compound	space group	functional	formation energy per atom [eV atom⁻¹]
Sr2AlO4	I4/mmm	HSE	-2.60
BaSb2Te4	R-3m	LDA	-0.55